DFT results

[r2SCAN+U+rVV10 shifted to the HSE06 gap] MgV3I8 (C2/m): direct-transition absorption onset at α = 1 × 10⁴ cm⁻¹ = 3.88 eV, computed absorption onset relative to the band gap = 0.19 eV, direct-transition absorption onset at α = 10 × 10⁴ cm⁻¹ = 4.79 eV, direct contribution to the absorption coefficient at 589 nm = 0.00 per μm, ideal solar cell efficiency for a 0.5 μm thick absorber with direct absorption only = 0.1 %
[r2SCAN+rVV10] Re2OCl8 (C2/m): minimum Re–O interatomic distance = 1.82 Å, minimum Re–Cl interatomic distance = 2.24 Å